crystal, symmetry, case, functional, average surface energy [J/m2], directionally averaged mean tensile surface stress f [N/m]
CuMg6ZnO8, P4/mmm, "(101) surface, ending in half a plane of Mg2O2 over CuMgO2 and, on the other side, ending in half a plane of Mg2O2 over MgZnO2", r2SCAN, 1.71, 2.4